DFT results

DFT-PBEsol predicts that GeBi2Se4 (space group #166) (-1.6% (0001) biaxial strain) has an electronic DOS in a window of about ±0.2 eV centered on the Fermi energy of 0.444 states/eV per atom, an energy relative to the unstrained structure of 2.678 meV per atom and an average of the two in-plane principal stresses (tension taken as positive) of -0.939 GPa. DFT-PBEsol gives TaTi2Ge3 (space group #65) an electronic DOS in a window of about ±0.2 eV centered on the Fermi energy of 0.567 states/eV per atom. DFT (LDA) predicts that V2TaC2 (space group #71) (cell parameters taken from ZrV2C2) has an electronic DOS in a window of about ±0.2 eV centered on the Fermi energy of 0.490 states/eV per atom. TM gives Au7Cu2 (space group P-31m) an electronic DOS in a window of about ±0.2 eV centered on the Fermi energy of 0.273 states/eV per atom. vdW-DF3-opt1 gives ZnAgTe2 (space group #122) an electronic DOS in a window of about ±0.2 eV centered on the Fermi energy of 0.653 states/eV per atom. rev-vdW-DF2 predicts that ZrTe2 (zirconium ditelluride) (space group #186) (uniaxial [11-20] strain of +2.4%) has an electronic DOS in a window of about ±0.2 eV centered on the Fermi energy of 0.338 states/eV per atom, an energy relative to the unstrained structure of 3.086 meV per atom and a σ (uniaxial, tension positive) of 1.391 GPa. DFT (LDA) predicts that Sn3Te4 (space group #166) ((0001) plane strained biaxially by +1.5%, remaining dimensions unchanged) has an electronic DOS in a window of about ±0.2 eV centered on the Fermi energy of 0.291 states/eV per atom, an energy relative to the unstrained structure of 4.439 meV per atom and an average of the two in-plane principal stresses (tension taken as positive) of 1.468 GPa. mBEEF gives Ni4La2GeSb3 (space group #115) (remark: doubtful) an electronic DOS in a window of about ±0.2 eV centered on the Fermi energy of 0.457 states/eV per atom. DFT-PBEsol gives SrCoGaO6 (space group P312) (on the lattice of SrIrGaO6) an electronic DOS in a window of about ±0.2 eV centered on the Fermi energy of 0.709 states/eV per atom, a spin polarisation of the electronic states near the Fermi level of -99.98 % and a largest atomic spin magnetic moment of 1.354 μ_B. r²SCAN+SOC predicts that ordered Hf0.2Zr0.8Zn (space group #123) (uniaxial [100] strain of +1.6%) has an electronic DOS in a window of about ±0.2 eV centered on the Fermi energy of 0.254 states/eV per atom. PBEsol+SOC predicts that Sr2Ni4Si3 (space group I-4m2) (remark: doubtful) has an electronic DOS in a window of about ±0.2 eV centered on the Fermi energy of 0.810 states/eV per atom. LDA (VWN) predicts that PdSe2 (palladium diselenide) (space group #194) has an electronic DOS in a window of about ±0.2 eV centered on the Fermi energy of 0.544 states/eV per atom. HSE06+D3(BJ) predicts that 1T-TaS2 (space group P-3m1) (-0.75% uniaxial strain along [11-20]) has an electronic DOS in a window of about ±0.2 eV centered on the Fermi energy of 0.385 states/eV per atom and an average band velocity magnitude at EF of 6.766 10⁵ m/s. hybrid DFT (HSE06) predicts that Al2Pd (space group #225) (-0.5% (110) biaxial strain) has an electronic DOS in a window of about ±0.2 eV centered on the Fermi energy of 0.327 states/eV per atom, an average band velocity magnitude at EF of 12.46 10⁵ m/s, an energy relative to the unstrained structure of 0.544 meV per atom and an average of the two in-plane principal stresses (tension taken as positive) of -1.024 GPa. DFT (r2SCAN) predicts that TaNbVN3 (space group P3m1) has an electronic DOS in a window of about ±0.2 eV centered on the Fermi energy of 0.082 states/eV per atom. DFT-PBEsol predicts that EuPtAl2 (space group Cmcm) has an electronic DOS in a window of about ±0.2 eV centered on the Fermi energy of 1.673 states/eV per atom, a spin polarisation of the electronic states near the Fermi level of 71.58 %, a shear modulus (VRH average) of 39.33 GPa, a Young's modulus (Voigt–Reuss–Hill average) of 99.13 GPa, a largest atomic spin magnetic moment of 6.710 μ_B and an isotropic Poisson ratio (VRH) of 0.260. revTPSS predicts that Pd3Sn (space group P63/mmc) has an electronic DOS in a window of about ±0.2 eV centered on the Fermi energy of 0.334 states/eV per atom. PBEsol+SOC predicts that Ru3PuC (space group #221) has an electronic DOS in a window of about ±0.2 eV centered on the Fermi energy of 1.546 states/eV per atom, a largest atomic spin magnetic moment of 3.940 μ_B and a magnitude of the largest atomic orbital magnetic moment of 2.846 μ_B. DFT (LDA) predicts that Ir3SmB (space group #221) has an electronic DOS in a window of about ±0.2 eV centered on the Fermi energy of 3.190 states/eV per atom, a spin polarisation of the electronic states near the Fermi level of 84.10 % and a largest atomic spin magnetic moment of 5.222 μ_B. hybrid DFT (HSE06) gives AlAgRu3Ta3 (space group #25) (cell parameters taken from Mo3Ru3AgAl) an electronic DOS in a window of about ±0.2 eV centered on the Fermi energy of 0.468 states/eV per atom. AM05 predicts that InZnY2 (space group #44) has an electronic DOS in a window of about ±0.2 eV centered on the Fermi energy of 0.841 states/eV per atom and an average band velocity magnitude at EF of 2.815 10⁵ m/s. DFT (LDA) predicts that ordered Hf0.2Zr0.8N (space group #139) (-2.4% (001) biaxial strain) has an electronic DOS in a window of about ±0.2 eV centered on the Fermi energy of 0.294 states/eV per atom, an energy relative to the unstrained structure of 31.00 meV per atom and an average of the two in-plane principal stresses (tension taken as positive) of -19.55 GPa. TASK gives ordered Ta0.3Nb0.7 (space group #12) (+1% (010) biaxial strain) an electronic DOS in a window of about ±0.2 eV centered on the Fermi energy of 1.289 states/eV per atom. DFT-PBEsol predicts that La3AsS (space group #11) has an electronic DOS in a window of about ±0.2 eV centered on the Fermi energy of 0.874 states/eV per atom.